formula & system & functional & remark & result \\
\hline
amorphous InGaZnO_x (In/Ga/Zn molar ratio 2/1/2) & Zn atom (with a share of the trapped electrons; neighbours O at 1.88, 2.03 and 2.26 Å; nearest metal Zn at 2.45 Å; 1.56 Å from the defect) at an O vacancy (charge 0; the missing O was bonded to 1 In and 3 Zn; nearest metals Zn at 1.5 Å, Zn at 1.6 Å, In at 2.0 Å, Zn at 3.1 Å and Ga at 3.6 Å) & r²SCAN ΔSCF & not checked against measurements; a learned potential made the glass & core-level Zn 2p binding-energy shift (relative to its element's mean in the defect-free film) 0.04 eV \\
amorphous InGaZnO4 & Zn atom (with a share of the trapped electrons; neighbours O at 2.10, 2.12, 2.15 and 2.20 Å; nearest metal In at 2.86 Å; 2.15 Å from the defect) at an O vacancy holding one H (charge -1; as H on metal; the missing O was bonded to 1 In, 1 Ga and 1 Zn; nearest metals In at 1.9 Å, Ga at 2.1 Å, Zn at 2.1 Å, Ga at 2.8 Å and Ga at 3.2 Å) & HSE06 ΔSCF on r²SCAN geometries & not checked against measurements; a learned potential made the glass; it may ionize in a larger cell; metals trap two of the electrons, and in HSE06 such forms are almost never as stable as charge +1; without the cell's charged background, about 0.2 eV higher per unit of positive charge & core-level Zn 2p binding-energy shift (relative to its element's mean in the defect-free film) -0.35 eV \\
amorphous In-Ga-Zn oxide (In:Ga:Zn = 1:3:2) & Zn atom (neighbours O at 1.91, 1.94, 1.96 and 2.32 Å; nearest metal Ga at 2.82 Å; 2.35 Å from the defect) at interstitial H (charge +1; as a hydroxyl; nearest metals Zn at 2.4 Å, Zn at 2.5 Å, Ga at 2.6 Å, Zn at 2.7 Å and In at 2.7 Å) & HSE06 ΔSCF on r²SCAN geometries & not checked against measurements; a learned potential made the glass; without the cell's charged background, about 0.2 eV higher per unit of positive charge & core-level Zn 2p binding-energy shift (relative to its element's mean in the defect-free film) 0.68 eV \\
amorphous gallium zinc oxide with an atomic Ga:Zn ratio of 1:1 & Zn atom (neighbours O at 1.90, 1.91, 1.91 and 2.35 Å; nearest metal Ga at 2.87 Å; 2.34 Å from the defect) at interstitial H (charge +1; as a hydroxyl; nearest metals Zn at 2.3 Å, Zn at 2.4 Å, Zn at 2.5 Å, Zn at 2.8 Å and Zn at 3.2 Å) & LAK ΔSCF on r²SCAN geometries & not checked against measurements; a learned potential made the glass; without the cell's charged background, about 0.2 eV higher per unit of positive charge & core-level Zn 2p binding-energy shift (relative to its element's mean in the defect-free film) -0.18 eV \\
amorphous InGaZnO_x (In/Ga/Zn molar ratio 5/1/3) & Zn atom (neighbours O at 1.98, 1.99 and 1.99 Å; H at 1.63 Å; nearest metal Zn at 2.86 Å; 1.63 Å from the defect) at interstitial H (charge -1; as H on metal; nearest metals Zn at 1.6 Å, Zn at 1.7 Å, Zn at 2.9 Å, In at 2.9 Å and Ga at 3.0 Å) & LAK ΔSCF on r²SCAN geometries & not checked against measurements; a learned potential made the glass; usually not the lowest form at this charge; without the cell's charged background, about 0.2 eV higher per unit of positive charge & core-level Zn 2p binding-energy shift (relative to its element's mean in the defect-free film) -0.15 eV \\
a-Al$_{2}$O$_{3}$-coated a-In$_{3}$GaZn$_{2}$O$_{8}$ & Zn atom (bonded to 4 O at 1.92 to 2.07 Å; 0.8 Å into the amorphous In3GaZn2O8 from the interface) in a stack & r²SCAN ΔSCF on HSE06 geometries & atoms' shifts narrowly missed their lab check; one small model of the interface & core-level Zn 2p binding-energy shift (relative to the mean line inside the amorphous In3GaZn2O8) 0.34 eV \\
amorphous indium zinc oxide with an atomic In:Zn ratio of 1:3 & Zn atom (neighbours O at 1.91, 1.94, 2.05 and 2.07 Å; nearest metal Zn at 2.86 Å; 2.52 Å from the defect) at interstitial H (charge +1; as a hydroxyl; nearest metals Zn at 2.5 Å, Zn at 2.5 Å, Zn at 2.5 Å, Zn at 2.6 Å and Zn at 2.7 Å) & LAK ΔSCF on r²SCAN geometries & not checked against measurements; a learned potential made the glass; without the cell's charged background, about 0.2 eV higher per unit of positive charge & core-level Zn 2p binding-energy shift (relative to its element's mean in the defect-free film) -0.13 eV \\
amorphous InGaZnO_x (In/Ga/Zn molar ratio 2/1/1) & Zn atom (neighbours O at 1.91, 1.95 and 2.02 Å; H at 1.72 Å; nearest metal Zn at 2.98 Å; 1.72 Å from the defect) at an O vacancy holding two H (charge +2; as one H on metal and a hydroxyl; the missing O was bonded to 1 In, 1 Ga and 2 Zn; nearest metals In at 1.8 Å, Zn at 2.0 Å, Zn at 2.2 Å, Ga at 2.4 Å and Zn at 3.6 Å) & LAK ΔSCF on r²SCAN geometries & not checked against measurements; a learned potential made the glass; without the cell's charged background, about 0.2 eV higher per unit of positive charge & core-level Zn 2p binding-energy shift (relative to its element's mean in the defect-free film) 0.31 eV \\